DFT results

| compound | space group | system | functional | remark | result |
|---|---|---|---|---|---|
| rhombohedral Cd2Hg3Te5 | R3m, no. 160 | -3% biaxial strain in (0001), no Poisson relaxation | r²SCAN | - | average nearest-neighbour interatomic distance 2.785 Å; minimum distance from Te to its nearest neighbors 2.781 Å; longest Te–neighbour distance in the first coordination sphere 2.796 Å |
| orthorhombic SrNa2SiTe4 | I222, no. 23 | at the lattice parameters of SrAg2SiTe4 | r²SCAN | - | average nearest-neighbour interatomic distance 2.713 Å; average of the 5 shortest interatomic distances from the Na site 3.121 Å |
| cubic V3Cr | Fm-3m, no. 225 | at the lattice parameters of V3Mo | r²SCAN | doubtful | average nearest-neighbour interatomic distance 2.620 Å; average of the 8 shortest interatomic distances from the Cr site 2.620 Å |
| monoclinic Ba2LaTaO6 | C2/m, no. 12 | -3% biaxial strain in (001), no Poisson relaxation | r²SCAN | - | average nearest-neighbour interatomic distance 2.148 Å; minimum distance from O to its nearest neighbors 1.977 Å; longest O–neighbour distance in the first coordination sphere 1.982 Å |
| Ba2ScSbO6 | Fm-3m | on the lattice of Ba2GaSbO6 | r²SCAN | - | average nearest-neighbour interatomic distance 2.153 Å; average of the 6 shortest interatomic distances from the Sc site 2.063 Å |
| Heusler MnPd2In | - | +1.5% biaxial strain in (001), no Poisson relaxation | r²SCAN | - | average nearest-neighbour interatomic distance 2.789 Å; minimum distance from Pd to its nearest neighbors 2.789 Å; longest Pd–neighbour distance in the first coordination sphere 2.789 Å |
| rhombohedral CdBi4Sb4Se | R3m, no. 160 | at the lattice parameters of CdIn4Sb4Se | r²SCAN | - | average nearest-neighbour interatomic distance 2.916 Å; average of the 4 shortest interatomic distances from the Bi site 2.944 Å |
| orthorhombic Ti3Ru4Cu | Pmmm, no. 47 | at the lattice parameters of Ti3Ru4Al | r²SCAN | - | average nearest-neighbour interatomic distance 2.606 Å; average of the 8 shortest interatomic distances from the Cu site 2.639 Å |
| monoclinic HfZr2N | C2, no. 5 | uniaxially strained by +1% along [100], zero transverse strain | r²SCAN | - | average nearest-neighbour interatomic distance 2.256 Å; minimum distance from Hf to its nearest neighbors 2.239 Å; longest Hf–neighbour distance in the first coordination sphere 2.249 Å |
| TlGaF4 | P4/mmm | - | HSE06 | doubtful: two programs disagree under PBEsol | average nearest-neighbour interatomic distance 2.072 Å; cell parameter a 3.840 Å |
| rhombohedral Sn5SSe3Te | R3m, no. 160 | at the lattice parameters of Pb5SSe3Te | r²SCAN | - | average nearest-neighbour interatomic distance 2.922 Å; average of the 6 shortest interatomic distances from the Sn site 3.117 Å |
| tetragonal BiPO4 | I41/a, no. 88 | at the lattice parameters of BiVO4 | PBEsol | - | average nearest-neighbour interatomic distance 1.733 Å; average of the 4 shortest interatomic distances from the P site 1.573 Å |
| rhombohedral Mg4HgSTe4 | R3m, no. 160 | at the lattice parameters of Cd4HgSTe4 | r²SCAN | - | average nearest-neighbour interatomic distance 2.736 Å; average of the 4 shortest interatomic distances from the Mg site 2.772 Å |
| orthorhombic BaYAuTe3 | Cmcm, no. 63 | at the lattice parameters of BaLaAuTe3 | HSE06 | - | average nearest-neighbour interatomic distance 2.980 Å; average of the 6 shortest interatomic distances from the Y site 3.152 Å |
| zinc-blende HgSe | F-43m, no. 216 | -3% biaxial strain in (111), no Poisson relaxation | r²SCAN | - | average nearest-neighbour interatomic distance 2.620 Å; minimum distance from Hg to its nearest neighbors 2.620 Å; longest Hg–neighbour distance in the first coordination sphere 2.632 Å |
| trigonal InAlN2 | P3m1, no. 156 | uniaxially strained by +1.6% along [1-100], zero transverse strain | r²SCAN | - | average nearest-neighbour interatomic distance 1.958 Å; minimum distance from Al to its nearest neighbors 1.865 Å; longest Al–neighbour distance in the first coordination sphere 2.011 Å |
| Ca2Ni3 | P-3m1 | on the lattice of Sr2Ni3 | r²SCAN | - | average nearest-neighbour interatomic distance 2.480 Å; d_avg (Ca site to first-shell neighbours) 2.634 Å |
| rhombohedral YTlS2 | R-3m, no. 166 | at the lattice parameters of YTlSe2 | r²SCAN | - | average nearest-neighbour interatomic distance 2.965 Å; average of the 3 shortest interatomic distances from the S site 2.819 Å |
| orthorhombic Mn2SnS4 | Cmmm, no. 65 | +1.5% [010]/[100] shear strain | HSE06 | - | average nearest-neighbour interatomic distance 2.564 Å; minimum distance from Sn to its nearest neighbors 2.537 Å; longest Sn–neighbour distance in the first coordination sphere 2.556 Å |
| monoclinic Ga4SiO8 | C2/m, no. 12 | +4.5% biaxial strain in (001), no Poisson relaxation | r²SCAN | - | average nearest-neighbour interatomic distance 1.855 Å; minimum distance from Si to its nearest neighbors 1.738 Å; longest Si–neighbour distance in the first coordination sphere 1.936 Å |
| GeSb2Te4 | R3m | +2% biaxial strain in the (0001) plane, other dimensions held | r²SCAN+rVV10 | - | average nearest-neighbour interatomic distance 2.987 Å; minimum distance from Sb to its nearest neighbors 3.005 Å; longest Sb–neighbour distance in the first coordination sphere 3.195 Å |
| monoclinic Ba2YAg5S6 | C2/m, no. 12 | +1% biaxial strain in (010), no Poisson relaxation | PBEsol | - | average nearest-neighbour interatomic distance 2.607 Å; minimum distance from S to its nearest neighbors 2.380 Å; longest S–neighbour distance in the first coordination sphere 3.259 Å |
| tetragonal Ta2Ni4Al3Ga3 | I4/mmm, no. 139 | at the lattice parameters of V2Ni4Al3Ga3 | r²SCAN | - | average nearest-neighbour interatomic distance 2.485 Å; average of the 12 shortest interatomic distances from the Ta site 2.785 Å |
| orthorhombic Li2HgSiSe2Te2 | Fmm2, no. 42 | +3.6% [010]/[100] shear strain | HSE06 | - | average nearest-neighbour interatomic distance 2.464 Å; minimum distance from Hg to its nearest neighbors 2.785 Å; longest Hg–neighbour distance in the first coordination sphere 2.820 Å |